Simulation summary

Within PBEsol, theta-Al2Cu (I4/mcm) (at 3 GPa) is found to have a volume change of -2.584 %.

Within PBE, monoclinic Mg2FeB6 (C2/m) is found to have a ΔEf of -0.1 eV/atom.

Within PBE, a nanosheet of MgIn2Se4 is found to have an EA of 4.2 eV.

orthorhombic Ga2Al2SbAs3 (Amm2) was studied in BLYP+D3(BJ), where its mean atomic volume equals 24 Å³/atom.

Within MACE-MPA-0 (machine-learned potential), Zr2V3W4Mo (Cmm2) (+2% uniaxial strain along [010]) is found to have a mean atomic volume of 17 Å³/atom.

MnTe (P63/mmc) (at 1 GPa) was studied in PBEsol, where its average Fermi velocity equals 3.212 10⁵ m/s and its maximum atom-resolved spin moment equals 3.658 Bohr magnetons. In experiments on MnTe (NiAs type, P63/mmc) at ambient pressure, the ordered moment is 5 μB (for Mn).

monoclinic Zr2TiMoSe8 (P2/m) (-1.5% uniaxial strain along [010]) was studied in PBE+D3(BJ), where its energy relative to the unstrained structure equals 1.706 meV per atom and its uniaxial stress (tension positive) equals -1.583 GPa.

hexagonal Sc2TlPAs2 (P-6m2) was studied in r2SCAN (remark: doubtful: it includes the strain energy of another functional's geometry), where its ΔEf equals -0.6 eV/atom.

In2SbBi (P21/m) (+2.4% biaxial strain in the (001) plane) was studied in PET-OMAD-S (machine-learned potential), where its mean atomic volume equals 29 Å³/atom.

Within LDA, monoclinic Cr7MoN8 (Cm) (remark: doubtful: it includes the strain energy of another functional's geometry) is found to have a ΔEf of -1.1 eV/atom.

Within HSE06, trigonal B3NP2 (P3m1) is found to have a calculated min. direct gap of 1.443 eV.

Within r2SCAN, trigonal PdAu2Bi (P3m1) (at 8 GPa) (remark: doubtful) is found to have a length of lattice vector c of 8.668 angstrom and an average nearest-neighbor distance of 2.766 angstrom.